Computed values

Calculations on a two-dimensional (2D) nanosheet of Mo₄SSe₄Te₃ with PBEsol (remark: doubtful: it includes the strain energy of another functional's geometry) yield a mixing energy relative to isostructural MoSeTe and MoSeS sheets of 17.66 meV/atom.